Calculated properties

r²SCAN on r²SCAN+rVV10 geometries run on a free-standing (-111) film of 6 cation layers cut from monoclinic (P21/c) ZrO2, bare, doped with 2 Dy for Zr and 1 O vacancy per 44 Å² cell, dopants in the second cation layer (remark: not checked against measurements; includes a move of the O vacancy to the surface) finished: solution energy (taking up bixbyite Dy2O3 and giving off monoclinic ZrO2) = 0.189 eV per Dy, change on doping in the vacuum-level step (face near the dopants minus far face) = -0.40 eV